We ran DFT (r2SCAN) on Ag8ZrHf (C2/m) (+2.4% uniaxial strain along [100]) and found that its computed band gap is 0.0 eV.
We ran DFT-LDA on Sn3SSe2Te3 (P3m1) (remark: doubtful: it includes the strain energy of another functional's geometry) and found that its formation energy per atom is -0.2 eV/atom.
We ran DFT-LDA on MnCu6O8 (Fm-3m) (remark: doubtful: it includes the strain energy of another functional's geometry) and found that its formation energy per atom is -1.0 eV/atom.
When infinite-layer NiLaO2 (at 15 GPa) is calculated with LAK, the DOS within ~0.2 eV of E_F is 0.120 states/eV per atom, the spin polarisation of the electronic states near the Fermi level is 57.14 % and the largest local magnetic moment (spin contribution) is 0.972 μB.